First-principles data

Formula; Space group; Case; Method; Remark; Result; experiment
NiWAs2; P63/mmc; on the lattice of NiWP2; DFT-HSE06; -; bulk modulus 319 GPa; -
PtNb2Se6; C2/m; -; DFT (LDA); -; average DOS within approximately ±0.2 eV of the Fermi level 0.203 states/eV per atom; -
FeV2S6; C2/m; -; r2SCAN+D3(BJ); -; formation energy -0.84 eV per atom; -
Au2Al3Zn; Pn-3m; -; DFT-HSE06; -; formation energy -0.36 eV per atom; -
cubic double perovskite strontium aluminum niobate; -; +0.75% biaxial strain in the (111) plane; DFT-r2SCAN; doubtful: the result may have an error that comes from the set-up or the analysis; CBM effective mass 0.98 m_e; -
rutile niobium dioxide; -; -; MACE-MPA-0 (machine-learned potential); -; formation energy -2.59 eV per atom; formation enthalpy = -797 kJ/mol (rutile type)
HfSeS4; P2/m; -; r2SCAN+D3(BJ); -; volume per atom 21.8 Å^3/atom; -
Fe4Ga5Si3; C2; -; DFT-PBEsol; -; average of the 3 shortest interatomic distances from the Ga site 2.381 Å; -
tantalum pentoxide (Ta2O5); C2/m; -; DFT (LDA); -; CBM effective mass 0.42 m_e; -
RbCo3O6; C2/m; -1% biaxial strain in the (010) plane; DFT-PBEsol; -; volume per atom 13.1 Å^3/atom; -
Hf3In2; R-3m; -; DFT-r2SCAN; -; "optical reflectance for 589 nm light 50.32 %; refractive index at a wavelength of 589 nm 3.456; absorption index k at 589 nm 2.823; refractive index at a wavelength of 193 nm 1.381; absorption index k at 193 nm 2.252"; -
NaMg2InSe4; Aem2; -; PET-MAD-S 1.6+D3(BJ) (machine-learned potential); -; volume per atom 27.7 Å^3/atom; -